Simulation summary

At the mBEEF level, RbLi2F3 (space group #139) shows a theoretical largest gap near EF of 8.699 eV and a theoretical highest occupied to lowest unoccupied eigenvalue gap of 8.699 eV.
According to r²SCAN, the (11-20) facet of SrNbO3 (space group #167) (thickness t = 5.7 Å) has a workfunction of 2.77 eV.
At the r2SCAN+rVV10 level, a Mo_Cr^{0} center in NbMoCr4 (space group #216) (24 atoms per supercell, pure elements as reference) shows an energy of formation of 0.29 eV.
According to SevenNet-0 (machine-learned potential), a Hf_Y center in Y4SiSb2 (space group #122) (1-in-16 replacement) has a ΔE_sub of 1.06 eV.
At the HSE level, W substituting for Ta in monoclinic LaTaO4 (space group P21/c) (1 in 4) shows a theoretical largest gap near EF of 2.930 eV, a theoretical highest occupied to lowest unoccupied eigenvalue gap of 1.061 eV, a total spin moment per cell of 1 Bohr magnetons and a largest atomic spin magnetic moment of 0.728 Bohr magnetons.
At the HSE level, Ga4AlBAs4Sb2 (space group #8) shows an E_form of -0.27 eV atom⁻¹.
According to r2SCAN+SOC, the (110) facet of CsSnSb (space group #12) (thickness t = 8.4 Å) has a CBM depth below vacuum of 3.13 eV.
At the GGA-PBEsol level, Y2Ni4GeSb3 (space group P-4m2) shows a density of states N(E) averaged over approximately EF ± 0.4 eV of 0.479 states/eV per atom.
According to r²SCAN, a v_Ir^{0} center in Ti2Ir (space group #139) (27-atom supercell, Ir-rich conditions) has an energy of formation of 3.04 eV.
At the DFT-LDA level, Hf2TiMoN2 (space group #38) (remark: doubtful: it includes the strain energy of another functional's geometry) shows an E_form of -1.32 eV atom⁻¹.
At the SevenNet-l3i5 (machine-learned potential) level, a neutral Bi-on-Ag antisite in SrAg2BiF8 (space group P-1) (36-atom cell, from the pure elements) shows an energy of formation of -5.31 eV.
According to r2SCAN+SOC, TlAuI6 (space group #12) has an average electron effective mass of 0.31 m₀.
At the HSE level, a Zn_Si center in HfCu2Si2 (space group #139) (1-in-10 replacement) shows a ΔE_sub of -0.04 eV.
At the GGA-PBEsol level, Ag2FeSnSeS3 (space group #31) (remark: not the ground state) shows an E_form of -0.22 eV atom⁻¹.
According to r²SCAN, Co2MgAl (space group #139) has a θD from elastic constants of 617.4 K.
At the DFT-LDA level, InSc2AlO6 (space group Cm) (remark: doubtful: it includes the strain energy of another functional's geometry) shows a ΔH_mix relative to InSc3O6 (Cm) and InAl3O6 (Cm) of 28.44 meV/atom.
According to r2SCAN+SOC, an Ag_Pd^{0} center in PdAg (space group #187) (36-atom supercell, Pd-rich conditions) has an energy of formation of 0.13 eV.
At the r²SCAN level, the (10-10) facet of TaAu5 (space group #189) (thickness t = 12.8 Å) shows a workfunction of 5.18 eV.
At the HSE level, an As_Se center in a sheet of ZrSeTe (1-in-12 replacement) (remark: doubtful: the k-mesh, or the interpolation on it, may be too coarse) shows a workfunction of 5.00 eV.
According to HSE, an O_i^{0} center in Ir8Pt (space group #139) (27-atom supercell) has a density of states N(E) averaged over approximately EF ± 0.4 eV of 0.733 states/eV per atom.
According to HSE, the (101) facet of Sc5Si3 (space group #140) (thickness t = 11.9 Å) has a theoretical bandgap energy of 0.00 eV. Measurements on bulk Sc5Si3 (P63/mcm) find a band gap of 0 eV (metallic, no gap).
At the rev-vdW-DF2 level, a (001)-oriented film of IrGeSe (about 14 Å thick, orientation given in the ordered crystal's axes, with tellurium in place of the outermost selenium) (remark: doubtful: the average over energy may be far from the value at the Fermi level itself, and can even change the other way) shows a density of states N(E) averaged over approximately EF ± 0.2 eV of 0.256 states/eV per atom.
At the PET-OMat-S (machine-learned potential) level, CaYPt2 (space group #123) shows a frequency of the lowest Γ-point optical mode (negative values denote imaginary frequencies) of 67.61 cm-1.
At the vdW-DF-C09 level, the (100) facet of PdTl2Br2Cl4 (space group #139) (thickness t = 10.4 Å) (remark: doubtful: it includes the strain energy of another functional's geometry) shows a γ_surf of 0.27 J/m^2.